Computed values

TaCp adsorbed on Si-terminated TaSi2(10-12) precovered with 11.8 Si per nm², 1.53 nm² cell; rev-vdW-DF2; shortest adsorbate-to-substrate Ta–Si bond distance: 2.55 Å; minimum Ta-Ta bond length between adsorbate and surface: 3.42 Å; longest Ta–C bond in the adsorbed species: 2.43 Å; maximum C-C bond length within the adsorbate: 1.43 Å